Computed values

Within HSE06 on r²SCAN geometries, an O atom (bonded to 1 In and 2 Ga; 3.46 Å from the defect) at an O vacancy holding one H (charge +1; as H on metal; the missing O was bonded to 2 Ga and 1 Zn; nearest metals Ga at 1.9 Å, Zn at 2.4 Å, Ga at 2.9 Å, Ga at 3.0 Å and In at 3.5 Å) in InGaZnO4 in the amorphous phase (remark: such values missed their lab check; a learned potential made the glass) is found to have a ¹⁷O C_Q of 4.94 MHz.